{"formula": "rutile-type ZnF2", "xc": "DFT-r2SCAN", "mass per unit volume [g/cm3]": 4.94, "cohesive energy (E_coh) [eV/atom]": 3.64, "measured": "density 5 g/cm³ (298 K), cohesive energy 244.8 kcal/mol (298 K, atomization enthalpy)"}
{"formula": "Fe2NiGa", "sg": "F-43m", "xc": "DFT-r2SCAN", "mass per unit volume [g/cm3]": 8.52, "energy above the convex hull of competing phases [meV atom⁻¹]": 28, "cohesive energy (E_coh) [eV/atom]": 4.39, "DOS at E_F [per eV per atom]": 0.41}
{"formula": "Zr3Fe2Ge2Si", "sg": "Cmcm", "xc": "DFT-r2SCAN", "mass per unit volume [g/cm3]": 6.95, "energy above the convex hull of competing phases [meV atom⁻¹]": 69, "cohesive energy (E_coh) [eV/atom]": 5.50, "DOS at E_F [per eV per atom]": 0.35}
{"formula": "Sc2TaC2Br", "sg": "P63/mmc", "xc": "DFT-r2SCAN", "mass per unit volume [g/cm3]": 7.14, "energy above the convex hull of competing phases [meV atom⁻¹]": 19, "cohesive energy (E_coh) [eV/atom]": 6.50, "DOS at E_F [per eV per atom]": 0.23}
{"formula": "Sr3PbSe4", "sg": "P4/nmm", "xc": "r2SCAN+rVV10", "mass per unit volume [g/cm3]": 5.43, "cohesive energy (E_coh) [eV/atom]": 4.42}
{"formula": "BaO", "sg": "I41md", "xc": "DFT-r2SCAN", "mass per unit volume [g/cm3]": 6.26, "cohesive energy (E_coh) [eV/atom]": 5.05, "measured": "BaO (Fm-3m): cohesive energy 983 kJ/mol (298 K, standard enthalpy of atomisation); BaO (halite type, Fm-3m): density 6.02 g/cm³"}
{"formula": "Mo6CuZn3N2", "sg": "R32", "xc": "DFT-r2SCAN", "mass per unit volume [g/cm3]": 9.33, "energy above the convex hull of competing phases [meV atom⁻¹]": 23, "cohesive energy (E_coh) [eV/atom]": 4.51, "DOS at E_F [per eV per atom]": 0.48}
{"formula": "ReOsB3", "sg": "P63mc", "xc": "DFT-r2SCAN", "mass per unit volume [g/cm3]": 14.16, "energy above the convex hull of competing phases [meV atom⁻¹]": 21, "cohesive energy (E_coh) [eV/atom]": 7.21, "DOS at E_F [per eV per atom]": 0.20}
{"formula": "rock-salt YSe", "sg": "Fm-3m", "xc": "DFT-r2SCAN", "mass per unit volume [g/cm3]": 5.84, "energy above the convex hull of competing phases [meV atom⁻¹]": -25, "cohesive energy (E_coh) [eV/atom]": 5.34, "DOS at E_F [per eV per atom]": 0.50}
{"formula": "TaAg2Al5", "sg": "Pmma", "xc": "DFT-r2SCAN", "mass per unit volume [g/cm3]": 6.84, "energy above the convex hull of competing phases [meV atom⁻¹]": 88, "cohesive energy (E_coh) [eV/atom]": 4.07, "DOS at E_F [per eV per atom]": 0.43}
{"formula": "CuReO4", "sg": "P-43m", "xc": "r2SCAN+U+rVV10", "mass per unit volume [g/cm3]": 6.55, "energy above the convex hull of competing phases [meV atom⁻¹]": 24, "measured": "CuReO4 (phase not stated): density 5.7 g/cm³"}
{"formula": "Hg5(SO4)S4", "sg": "I-4", "xc": "r2SCAN+rVV10", "mass per unit volume [g/cm3]": 7.39, "cohesive energy (E_coh) [eV/atom]": 2.83}
{"formula": "P2Te3", "sg": "P21/c", "xc": "r2SCAN+rVV10", "mass per unit volume [g/cm3]": 4.97, "energy above the convex hull of competing phases [meV atom⁻¹]": 125, "cohesive energy (E_coh) [eV/atom]": 2.80}
{"formula": "NiSi", "sg": "P63/mmc", "case": "no spin", "xc": "DFT-r2SCAN", "mass per unit volume [g/cm3]": 5.75, "cohesive energy (E_coh) [eV/atom]": 5.04, "DOS at E_F [per eV per atom]": 0.39, "measured": "NiSi (Pnma): density 5.92 g/cm³"}
{"formula": "Sc6Ti10C15", "sg": "Im-3m", "xc": "DFT-r2SCAN", "mass per unit volume [g/cm3]": 4.39, "energy above the convex hull of competing phases [meV atom⁻¹]": 95, "cohesive energy (E_coh) [eV/atom]": 6.73, "DOS at E_F [per eV per atom]": 0.32}
{"formula": "NaSnP", "sg": "P63mc", "xc": "DFT-r2SCAN", "mass per unit volume [g/cm3]": 3.74, "energy above the convex hull of competing phases [meV atom⁻¹]": -45, "cohesive energy (E_coh) [eV/atom]": 2.97}
{"formula": "PrNi9Si2", "sg": "I41/amd", "xc": "DFT-r2SCAN", "mass per unit volume [g/cm3]": 8.22, "energy above the convex hull of competing phases [meV atom⁻¹]": -32, "DOS at E_F [per eV per atom]": 0.58}
{"formula": "MnFeAl2", "sg": "I4/mmm", "xc": "DFT-r2SCAN", "mass per unit volume [g/cm3]": 5.11, "energy above the convex hull of competing phases [meV atom⁻¹]": -7, "cohesive energy (E_coh) [eV/atom]": 4.06, "DOS at E_F [per eV per atom]": 0.47}
{"formula": "Ta3W12ReN24", "sg": "P-31m", "xc": "DFT-r2SCAN", "mass per unit volume [g/cm3]": 12.32, "energy above the convex hull of competing phases [meV atom⁻¹]": 3, "cohesive energy (E_coh) [eV/atom]": 6.73, "DOS at E_F [per eV per atom]": 0.12}
{"formula": "Fe2TcIn", "sg": "Cmcm", "xc": "DFT-r2SCAN", "mass per unit volume [g/cm3]": 8.55, "energy above the convex hull of competing phases [meV atom⁻¹]": 50, "cohesive energy (E_coh) [eV/atom]": 4.48, "DOS at E_F [per eV per atom]": 0.57}
{"formula": "RaBa16Bi7In7UO48", "sg": "P1", "xc": "r2SCANh", "mass per unit volume [g/cm3]": 7.64, "energy above the convex hull of competing phases [meV atom⁻¹]": 25}
{"formula": "Tl2WO4", "sg": "C2", "xc": "r2SCAN+rVV10", "mass per unit volume [g/cm3]": 8.29, "energy above the convex hull of competing phases [meV atom⁻¹]": -10, "cohesive energy (E_coh) [eV/atom]": 5.26, "measured": "Tl2WO4 (hexagonal): density 7.854 g/cm³"}
{"formula": "Rb2NaRuBr6", "sg": "I4/m", "xc": "r2SCAN+rVV10", "mass per unit volume [g/cm3]": 4.27, "energy above the convex hull of competing phases [meV atom⁻¹]": 36, "cohesive energy (E_coh) [eV/atom]": 3.15}
{"formula": "Zn19Ge(CN2)20", "sg": "P1", "xc": "DFT-r2SCAN", "mass per unit volume [g/cm3]": 3.36, "energy above the convex hull of competing phases [meV atom⁻¹]": 30, "cohesive energy (E_coh) [eV/atom]": 4.82}
{"formula": "CsNaPdTe2", "sg": "Imm2", "xc": "r2SCAN+rVV10", "mass per unit volume [g/cm3]": 5.02, "cohesive energy (E_coh) [eV/atom]": 3.06}
{"formula": "CuIn3P2S2", "sg": "P-4m2", "xc": "DFT-r2SCAN", "mass per unit volume [g/cm3]": 4.73, "energy above the convex hull of competing phases [meV atom⁻¹]": 15, "cohesive energy (E_coh) [eV/atom]": 3.47}
{"formula": "Sc4V3SiO16", "sg": "C222", "xc": "r2SCAN+U", "mass per unit volume [g/cm3]": 3.69, "energy above the convex hull of competing phases [meV atom⁻¹]": 65, "DOS at E_F [per eV per atom]": 0.17}
{"formula": "Zr7Nb2N10", "sg": "P63/mmc", "xc": "DFT-PBEsol", "mass per unit volume [g/cm3]": 7.25, "energy above the convex hull of competing phases [meV atom⁻¹]": 129, "DOS at E_F [per eV per atom]": 0.34}
{"formula": "Bi4Cu4O4S5", "sg": "P2/m", "xc": "r2SCAN+rVV10", "mass per unit volume [g/cm3]": 7.57, "energy above the convex hull of competing phases [meV atom⁻¹]": 50, "cohesive energy (E_coh) [eV/atom]": 3.88, "DOS at E_F [per eV per atom]": 0.04}
{"formula": "Ca10V6O25", "sg": "P-6", "xc": "r2SCAN+rVV10", "mass per unit volume [g/cm3]": 3.19, "energy above the convex hull of competing phases [meV atom⁻¹]": 1, "cohesive energy (E_coh) [eV/atom]": 6.13}
{"formula": "kravtsovite (PdAg2S)", "xc": "DFT-r2SCAN", "mass per unit volume [g/cm3]": 8.44, "energy above the convex hull of competing phases [meV atom⁻¹]": 40, "cohesive energy (E_coh) [eV/atom]": 3.38, "DOS at E_F [per eV per atom]": 0.10}
{"formula": "Ru3B", "sg": "P-31m", "xc": "DFT-r2SCAN", "mass per unit volume [g/cm3]": 10.71, "energy above the convex hull of competing phases [meV atom⁻¹]": 319, "cohesive energy (E_coh) [eV/atom]": 6.11, "DOS at E_F [per eV per atom]": 1.02}